DFT results

Fe(OH)₃ (ferric hydroxide) in Cc | r2SCAN+rVV10 | E_f -1.28 eV/atom [experiment: Fe(OH)3 (phase not stated): formation enthalpy -823 kJ/mol, or -1.219 eV/atom (298.15 K)]